DFT results

1. amorphous SiO2 with 4.1 OH per nm², reaction O-H* + SiH3(nBu) → O-SiH2(nBu)* + H2 (SiH3(nBu) = butylsilane), 1.45 nm² cell: r²SCAN+rVV10 (remark: this method missed its lab check on barriers; one patch of a glass that a learned potential made; the slab has a lower form) ΔE‡ (from the adsorbed state) 1.48 eV, transition-state level, with the zero of energy at the separated reactants 0.77 eV
2. H-terminated Si(001)-(2×1) stepped surface whose SB step edges are not rebonded, reaction H* + H* → H2(g) (recombinative desorption) at two neighbouring atoms of a step's edge (Si-H and Si-H), 4.73 nm² surface cell: HSE06-D3(BJ)//r²SCAN+rVV10 (remark: r2SCAN+rVV10 missed its lab check on barriers; a spin crossing wasn't calculated) Ea 2.39 eV, overall kinetic barrier for reaction and desorption (largest cumulative climb between any state and a later one) 2.39 eV
3. fluorinated monoclinic HfO2(-111) surface at a F coverage of 18.3 nm⁻², ligand transfer F* + Ga(CH3)3 → CH3* + GaF(CH3)2, which hands CH3 to a top Hf atom (originally bonded to 5 F and 3 O), 1.31 nm² surface cell: HSE06-D3(BJ)//r²SCAN+rVV10 (remark: r2SCAN+rVV10 missed its lab check on barriers; a lower path may exist; the starting site has a lower form; the surface is metastable, as it has a lower form) ΔE‡ relative to the adsorbed state 0.65 eV, relative energy of the transition state, with the separated reactants as zero 0.01 eV, reverse reaction barrier with the products still adsorbed 0.08 eV, overall barrier height with desorption, max(Ej − Ei) for state j after state i 1.57 eV
4. amorphous Al2O3 with 7.2 OH per nm², reaction O-H* + MoCp2H2 → O-MoH2(C5H5)* + CpH (MoCp2H2 = bis(cyclopentadienyl)dihydridomolybdenum), 1.11 nm² cell: ωB97M-V//r²SCAN+rVV10 (remark: r2SCAN+rVV10 missed its lab check on barriers; one patch of a glass that a learned potential made; the slab has a lower form) ΔE‡ (from the adsorbed state) 2.16 eV, transition-state level, with the zero of energy at the separated reactants 0.93 eV
5. bare Ru(0001), reaction C2H3O2* → C2H3O* + O* at a full inhibitor layer of acetic acid (bound by AcOH → C2H3O2* + ½ H2; 7.6 per nm²), 1.57 nm² cell: optB88-vdW//r²SCAN+rVV10 (remark: r2SCAN+rVV10 missed its lab check on layers' densities and losses; other bonds change too) Ea 2.79 eV
6. pristine (100) surface of TiN, reaction aniline → C6H6N* + H* (by C-H scission, with the H going to the surface's N), 1.16 nm² supercell: r²SCAN+rVV10 (remark: this method missed its lab check on barriers) ΔE‡ (from the adsorbed state) 1.51 eV, transition-state level, with the zero of energy at the separated reactants 0.16 eV
7. (2×1) Si0.5Ge0.5(100) with one chlorine atom chemisorbed on each atom of the surface dimers, etch step (*Ge)(*Si)GeCl2 + HCl(g) → (*Si)GeCl3 + *GeH (HCl breaking the Ge-Ge back bond; once the site has reacted with 1 HCl), at the Ge that starts bonded to Cl at 2.17, Cl at 2.18, Si at 2.41 and Ge at 2.45 Å, whose 2.45 Å bond breaks, 1.22 nm² cell: HSE06-D3(BJ)//r²SCAN+rVV10 with a ωB97M-V cluster correction (remark: r2SCAN+rVV10 missed its lab check on barriers; includes the strain of a crowded layer; one random arrangement of the alloy) intrinsic activation barrier (referenced to the adsorbed reactants) 2.22 eV, transition-state energy minus the sum of the isolated reactant energies 2.04 eV, energy barrier for the reverse reaction 2.00 eV, Ea,overall (largest value of later-state energy minus earlier-state energy) 2.22 eV
8. OH-terminated amorphous Ta2O5 (4.7 OH nm⁻²), reaction O-H* + Hf(OtBu)4 → O-Hf(OtBu)3* + tBuOH (Hf(OtBu)4 = tetrakis(tert-butoxo)hafnium), 1.27 nm² supercell: r²SCAN+rVV10 (remark: this method missed its lab check on barriers; a higher saddle may lie on the way; a lower path may exist; crowded by its periodic images; one patch of a glass that a learned potential made; the slab has a lower form) ΔE‡ (from the adsorbed state) 0.19 eV, transition-state level, with the zero of energy at the separated reactants -2.23 eV
9. clean Si(001)-2×1 with one C atom at the nearest top-layer site of the same type, not bonded to the site, reaction Si2H6(g) → Si2H5* + H* (dissociative adsorption) at the two atoms of one dimer (bare Si and bare Si), 2.36 nm² surface cell: HSE06-D3(BJ)//r²SCAN+rVV10 (remark: r2SCAN+rVV10 missed its lab check on barriers) transition-state energy relative to the adsorbed state 0.21 eV, ΔE‡ measured from the infinitely separated reactants -0.58 eV, activation energy for the back reaction 2.05 eV, overall kinetic barrier (largest cumulative energy climb between any state and a later one) 0.21 eV
10. β-Si3N4(0001) with 6.0 OH/nm² and 6.0 NH/nm², reaction O-H* + MoCl5 → O-MoCl4* + HCl, 1.50 nm² supercell: r²SCAN+rVV10 (remark: this method missed its lab check on barriers; a higher saddle may lie on the way; includes a surface proton's move; the slab has a lower form) ΔE‡ (from the adsorbed state) 1.68 eV
11. bixbyite Y2O3(111) ALD starting surface with 3.1 bridging hydroxyls (OH) per nm², reaction OH* + aniline → NHPh* + H2O (surface group's replacement), 1.94 nm² surface cell: ωB97M-V//r²SCAN+rVV10 (remark: not checked against measurements; a higher saddle may lie on the way; the product isn't quite the equation's) transition-state energy relative to the adsorbed state 0.88 eV, ΔE‡ measured from the infinitely separated reactants -0.59 eV, reverse activation energy from an intermediate 0.21 eV, overall kinetic barrier for reaction and desorption (largest cumulative climb between any state and a later one) 2.19 eV